DFT results

With DFT-HSE06, we obtain for the Cr_Mo-V_Te defect pair in a free-standing 2H-MoTe$_2$ monolayer (remark: such values missed their lab check) a transition level above valence band (-1/-2) of 1.40 eV, a transition level below conduction band (-1/-2) of 0.17 eV and a transition level relative to the vacuum level (-1/-2) of -3.82 eV.
With DFT-r2SCAN, we obtain for platinum incorporated on the zirconium sublattice (Pt$_{\mathrm{Zr}}$) in tetragonal O$_2$Zr a distance from the Pt atom to its nearest neighbour, O (charge +5) of 1.89 Å, a displacement of the Pt atom from the lattice site (charge +5) of 0.34 Å, a distance from the Pt atom to its nearest neighbour, O (charge +4) of 1.90 Å, a displacement of the Pt atom from the lattice site (charge +4) of 0.30 Å, a distance from the Pt atom to its nearest neighbour, O (charge +3) of 1.90 Å and a displacement of the Pt atom from the lattice site (charge +3) of 0.30 Å.
Calculations on the reaction O-H* + Ru(EtCp)2 → O-Ru(EtCp)* + EtCpH (Ru(EtCp)2 = bis(ethylcyclopentadienyl)ruthenium) at a full inhibitor layer of acetic acid (bound by AcOH + OH* → C2H3O2* + H2O; 3.4 per nm²), less one molecule per cell, on amorphous SiO2 with 4.1 OH per nm² (1.45 nm² cell, gas at 10 Pa) with transition-state theory on optB88-vdW//r²SCAN+rVV10 (remark: not checked against measurements; one patch of a glass that a learned potential made; the slab has a lower form; with estimated vibrations) yield a log10 of the net rate per site in s⁻¹, ignoring competing reactions (150 °C) of -15.0, a log10 of the net rate per site in s⁻¹, ignoring competing reactions (250 °C) of -12.1 and a log10 of the net rate per site in s⁻¹, ignoring competing reactions (350 °C) of -10.5.
Calculations on H$_3$PO$_4$ attack in water that cleaves the Si–O bond of Si(OH)$_3$-OAs(OH)$_2$ (a molecular model of arsenic-doped oxide) (1 M etchant, 3 more waters treated explicitly, associative channel) with PBE0-D3(BJ)/SMD//B3LYP-D4 (remark: this method missed its lab check; the change with temperature is unreliable) yield a log10 of the Eyring rate per bond in s⁻¹ (80 °C, 1 mol/L of etchant) of 2.0 and a log10 of the Eyring rate per bond in s⁻¹ (160 °C, 1 mol/L of etchant) of 1.9.
Calculations on the reaction MoO2Cl2 → MoO2Cl* + Cl* at a full inhibitor layer of butylphosphonic acid (bound by BuPO3H2 → PC4H10O3* + ½ H2; 5.6 per nm²) on pristine TiN(100) (1.78 nm² surface unit cell) with r²SCAN+rVV10 (remark: not checked against measurements; from a constrained structure, not a true saddle; its electronic state is in doubt) yield a transition-state energy (relative to the separated reactants) of 5.66 eV, an activation barrier (from the adsorbed state) of 6.18 eV and a shift of the transition-state energy by the inhibitor (inhibited less uninhibited surface, each at its best site) of 9.61 eV.
With DFT-r2SCAN, we obtain for the F–vacancy complex in Ag [Fm$\bar{3}$m] (exposed to HF and H$_2$ at 1 bar each, equilibrium vacancy population, compound formation suppressed) (remark: not checked against measurements; it has a very soft mode at the vacancy, so its vibrations are rough) a log10 of the solubility in F atoms per host atom (100 °C) of -15.8, a log10 of the solubility in F atoms per host atom (400 °C) of -9.5 and a log10 of the solubility in F atoms per host atom (800 °C) of -6.5.
Calculations on wurtzite AlN with Dy on 16.7% of the cation sites (stress-free, one quasi-random Al40Dy8N48 cell) with DFT (LDA) yield a longitudinal sound speed along c at open circuit of 8.22 km/s.
Calculations on the reaction 3 Mo(C6H6)2(g) + SiH4(g) → Mo3Si(s) + 6 C6H6(g) + 2 H2(g) with CCSD(T) with measured sublimation enthalpies and rev-vdW-DF2's formation energy of the solid yield a reaction enthalpy at 298 K of -6.45 eV.